First-principles data

We ran PBEsol on the PbNiF6(10-10) surface (R-3) (thickness t = 6.0 Å) and found that its EA is 7.38 eV.
When a two-dimensional (2D) nanosheet of cadmium iodide (P-3m1) (1-layer) is calculated with HSE03, the EA is 3.63 eV.
We ran HSEsol on a sheet of InGaS2Se (Cmc21) (3 layers) (remark: doubtful: the cell may not be fully relaxed) and found that its EA is 4.50 eV.
When the Sn2Pb3SeTe4(110) surface (I4/mmm) (thickness t = 12.6 Å) is calculated with r2SCAN+rVV10, the EA is 3.60 eV.
We ran TASK on the magnesium metasilicate post-perovskite(110) surface (thickness t = 10.3 Å) and found that its EA is 0.50 eV.
We ran r2SCAN on the AuSrAs(110) surface (I41md) (thickness t = 4.6 Å) and found that its EA is 3.33 eV.
We ran r2SCAN+D3(BJ) on the (11-20) surface of KMgSbCl6 (P312) (10.0 Å film) and found that its EA is 3.77 eV.
When a thin (001)-oriented layer of BiLaO4 (film thickness ~10 Å, plane indexed on the ordered lattice, Se replacing the outermost O atoms) is calculated with r2SCAN, the EA is 5.40 eV.
When the aluminum telluride(010) surface (Cc) (thickness t = 6.3 Å) is calculated with PBEsol, the EA is 4.29 eV.
We ran r2SCAN on the ZnHg2S3(010) surface (Cmc21) (thickness t = 3.5 Å) and found that its EA is 4.07 eV.
We ran HISS+SOC on the (001) surface of BaCuBSe3 (C2/m) (14.1 Å film) and found that its EA is 3.07 eV.
When a sheet of Bi2Sb2S3Te3 (P2/m) (2 layers) is calculated with LDA, the EA is 4.94 eV.